DFT-r2SCAN run on a-InGaZnO4 (cooling rate 270 K/ps), O atom (bonded to 1 In, 2 Ga and 1 Zn; 3.04 Å from the defect) at an O vacancy (charge 0; the missing O was bonded to 1 In, 1 Ga and 1 Zn; nearest metals Ga at 1.6 Å, In at 2.4 Å, Zn at 2.5 Å, Zn at 2.8 Å and In at 3.0 Å) (remark: such values missed their lab check; a learned potential made the glass; it may ionize in a larger cell) finished: NQCC C_Q for ¹⁷O = -2.21 MHz, electric field gradient asymmetry parameter = 0.76
LAK on r2SCAN geometries run on amorphous indium gallium zinc oxide with an atomic ratio of In:Ga:Zn = 1:2:1, O atom (bonded to 1 In and 2 Zn at 1.90 to 2.05 Å), defect-free, quenched sample 1 (remark: such values missed their lab check; a learned potential made the glass) finished: NQCC C_Q for ¹⁷O = 3.48 MHz
optB88-vdW//rev-vdW-DF2 run on the reaction Mo(CH2CHCH2)Cp(CO)2(g) + 9 H2O2(g) → Mo(s) + 10 CO2(g) + 14 H2(g) (remark: this method missed its lab check, putting depositions too far uphill) finished: electronic contribution to the reaction energy = -24.06 eV, Gibbs reaction energy at 200 °C, all gases at 1 bar each = -34.40 eV, Gibbs reaction energy at 300 °C, all gases at 1 bar each = -36.01 eV, Gibbs reaction energy at 400 °C, all gases at 1 bar each = -37.63 eV
DFT-HSE06 run on P42/nmc Hf0.5Zr0.5O2 containing 3.12 cation% La, 3.12 cation% Y and compensating vacancies on 1.56% of O sites, stress-free, one quasi-random Hf15Zr15LaYO63 cell (remark: the same calculation in r2SCAN+rVV10 missed its lab check; the tetragonal cell is distorted, and is tetragonal only on average; the cell is held, and may deform if free; linear only in small fields) finished: average clamped static dielectric constant = 38.8, lowest principal clamped static permittivity ε^S = 20.9, intermediate principal static dielectric constant (strain-clamped) = 41.8, largest principal static dielectric constant at fixed strain = 53.8
transition-state theory on rev-vdW-DF2//r2SCAN+rVV10 run on dimerized Si(100)-(2×1) slab bearing one OH per dimer along one side of the row and one H per dimer along the other, reaction O-H* + SiMe3(NMe2) → O-SiMe3* + HNMe2 (SiMe3(NMe2) = (dimethylamino)trimethylsilane), 1.18 nm² cell, gas at 10 Pa (remark: this method missed its lab check on sticking probabilities) finished: Arrhenius activation energy of the surface reaction starting from the adsorbed state at 250 °C = 0.63 eV, log10[k(250 °C)/s⁻¹] for the adsorbed precursor state reacting = 5.3, base-10 logarithm of the reverse rate coefficient in s⁻¹ at 250 °C = 0.1, lg of the reactive collision probability at the surface at 250 °C = -5.6
r2SCAN+rVV10 run on non-polar orthorhombic (Pbcn) HfO2 with Al on 12.5% of the cation sites and compensating vacancies on 3.12% of the O sites, with the dopants filling adjacent cation planes in turn, normal to the polar phase's a axis, stress-free, Hf28Al4O62 cell finished: average AIM (Bader) charge of Al = 2.59 e, average AIM (Bader) charge of Hf = 2.73 e, average AIM (Bader) charge of O = -1.40 e
RPBE//r2SCAN+rVV10 run on H-covered W(110) at a coverage of 7.1 H atoms/nm², starting from the clean surface, removal of one surface atom as W(g), 0.85 nm² cell (remark: not checked against measurements; an upper bound) finished: lowest-energy removal cost among the sites examined, any ligands taken off the surface = 9.05 eV
r2SCAN+rVV10 + spin-orbit coupling run on 2V_S (adjacent, same sublayer) in free-standing monolayer 1T-HfS2 (remark: a shallow level, mostly set by the cell's size; depends on the cell's size; such values missed their lab check) finished: double donor level (+1/+2) above E_v = 0.97 eV, double donor level (+1/+2) below E_c = 0.59 eV, (+2/+1) charge transition level relative to the vacuum level = -5.67 eV, donor level (0/+1) above E_v = 1.32 eV, donor level (0/+1) below E_c = 0.24 eV, (+1/0) charge transition level relative to the vacuum level = -5.32 eV
rev-vdW-DF2//r2SCAN+rVV10 run on HCl/a-HfO2 (coverage 5.0 nm⁻², clean starting surface), removal of one surface atom as HfCl4(g), 1.20 nm² cell (remark: not checked against measurements; a rebuilt layer, which a real surface needn't reach; an upper bound; one patch of a glass that a learned potential made) finished: lowest-energy removal cost among the sites examined, any ligands taken off the surface = 4.11 eV
r2SCAN-D4/SMD//B3LYP-D4 with no outer waters and a literature proton hydration energy run on the aqueous equilibrium [Pd(NH3)2(H2O)2]²⁺ ⇌ [Pd(NH3)2(OH)(H2O)]⁺ + H⁺ (remark: the same calculation in ωB97M-V/SMD missed its lab check; the method's mean absolute error on like measurements is 4.0 log units) finished: negative base-10 logarithm of the acid dissociation constant at 25 °C = 3.0
DFT-r2SCAN run on ruthenium monosilicide (Pm-3m), unsupported (100) film with a thickness of 1.02 nm, made, 7 atomic layers, both faces Si-terminated, 300 K, current along [010] (remark: not checked against measurements; magnetic here, unlike the bulk, perhaps spuriously; functionals differ widely on its moments) finished: ballistic Landauer conductance per width = 7.02 G₀/nm, specific ballistic conductance G_b/A = 0.533 ×10¹⁵ S/m², ballistic conductance per unit area relative to bulk = 1.23, (σ/τ)/(σ/τ)_bulk at equal constant τ = 0.696, majority-spin fraction of the ballistic conductance = 46 %
DFT-r2SCAN run on HfZrO4 (Cmmm), interstitial N (remark: the spin is unsure; a lower state may be missing) finished: number of unpaired electrons (q = +3) = 0.0, number of unpaired electrons (q = +2) = 1, number of unpaired electrons (q = +1) = 2, number of unpaired electrons (q = 0) = 1, number of unpaired electrons (q = -1) = 0.0, number of unpaired electrons (q = -3) = 0.0
DFT-r2SCAN run on trinickel aluminide (Pm-3m), interstitial C atom, most stable site, C next to 6 Ni (remark: run without spin, though r2SCAN would give the crystal moments) finished: lowest of the three local vibrational mode energies of C (host atoms fixed) = 86 meV, C LVM energy (middle of 3 modes, fixed host) = 86 meV, energy of the highest of the three local vibrational modes of C in a frozen host lattice = 86 meV
harmonic transition-state theory on rev-vdW-DF2 run on surface reaction CH3CHC(C)O* + O* ⟶ CH2CHC(C)O* + OH* on the Ru(10-15) slab (remark: this method missed its lab check on barriers) finished: common logarithm of the rate constant of the forward reaction in s⁻¹ per site, at 200 °C and unit coverages = -3.6, common logarithm of the rate constant of the forward reaction in s⁻¹ per site, at 300 °C and unit coverages = -0.8, common logarithm of the rate constant of the forward reaction in s⁻¹ per site, at 400 °C and unit coverages = 1.1, 300 °C reverse rate constant per site at unit coverages, log10(k/s⁻¹) = 0.2
ωB97M-V//ωB97X-D3(BJ) run on cleavage of free InClI2⁺ into InI2 and Cl with the charge retained on the Cl fragment (remark: not checked against measurements) finished: dissociation energy D_0 = 7.09 eV
r2SCAN on r2SCAN+rVV10 geometries run on organosilicate glass (SiCOH) with one methyl group to three Si (modelled as Si30C10O55H30), one Ne atom, at one cell's lowest site, centred 2.94 Å from the nearest atom of the undisturbed glass, closest contact Ne to H 2.95 Å (remark: not checked against measurements; the glass is a bond-switching model) finished: solution energy (relative to the free gas, negative if bound) = -0.05 eV